MgCeNi$_2$P$_2$ (space group P$\bar{3}$m1) / N12 (remark: doubtful: it relaxed to a cell whose proportions differ from the given one's by over 8%) / formation energy: -1.03 eV per atom
MnPt$_5$ (space group Amm2) / r²SCAN / formation energy: -0.26 eV per atom
KAs4N3O6 (space group P6/mmm) / vdW-DF-C09 (remark: doubtful: it includes the strain energy of another functional's geometry) / formation energy: -0.94 eV per atom
ZrTiS3Se (space group Cm) / r2SCAN+D3(BJ) / formation energy: -1.63 eV per atom
Rh$_4$CuAl$_3$ (space group R$\bar{3}$m) / optB88-vdW (remark: doubtful: it includes the strain energy of another functional's geometry) / formation energy: -0.83 eV per atom
Hf2S3Te (space group P3m1) / r2SCAN+rVV10 / formation energy: -1.63 eV per atom
Pd$_6$BiTe$_2$ (space group I4mm) / LDA (remark: doubtful: it includes the strain energy of another functional's geometry) / formation energy: -0.28 eV per atom
La$_3$Ni$_2$ (space group I4/mmm) / LDA (remark: doubtful: it includes the strain energy of another functional's geometry) / formation energy: -0.14 eV per atom
Pd$_4$Ni$_3$Ga (space group I4/mmm) / LDA (remark: doubtful: it includes the strain energy of another functional's geometry) / formation energy: -0.18 eV per atom
ScCr$_2$AlO$_6$ (space group R3) / HSE06 / formation energy: -2.86 eV per atom
Mg$_2$Cd$_3$ZnO$_6$ (space group P2/m) / PBEsol / formation energy: -1.60 eV per atom
Ba$_3$Sr$_3$Zn$_2$CdGe$_3$ (space group Imm2) / AM05 (remark: doubtful: it includes the strain energy of another functional's geometry) / formation energy: -0.42 eV per atom
Li2YAsO4 (space group P2/m) / LDA (remark: doubtful: it includes the strain energy of another functional's geometry) / formation energy: -2.32 eV per atom
Nb2TiTaC4 (space group P3m1) / vdW-DF3-opt2 / formation energy: -0.23 eV per atom
CaScAl4 (space group Pmma) / r²SCAN / formation energy: -0.42 eV per atom
Au3Ni5 (space group I-4m2), spins ferromagnetic / HSE06 (remark: doubtful: it includes the strain energy of another functional's geometry) / formation energy: -0.04 eV per atom
CBr2Se4 (space group Pna21) / rVV10 / formation energy: 0.05 eV per atom
FeAu2Ga (space group Fm-3m) / r²SCAN (remark: not the ground state) / formation energy: 0.03 eV per atom
U$_3$Si$_2$Ge$_2$ (space group I4/mmm) / PBEsol / formation energy: -0.17 eV per atom
Ac$_2$SH$_4$ (space group R$\bar{3}$m) / r²SCAN / formation energy: -1.19 eV per atom
Zr$_3$GeO (space group Cmcm) / PBEsol / formation energy: -1.61 eV per atom
Au$_3$InSnBi (space group R3) / r²SCAN / formation energy: -0.04 eV per atom
SrCd$_2$YTe$_4$ (space group Imma), Imma order with 62% unlike pairs / PBEsol / formation energy: -0.88 eV per atom
Mg2Pb5S5Se2 (space group Cm) / WC (remark: doubtful: it includes the strain energy of another functional's geometry) / formation energy: -0.76 eV per atom